DFT results

r2SCAN predicts that Ag2Au4Zn5 in P2/m has an average imaginary part of the interband relative permittivity (800–2500 nm) of 57.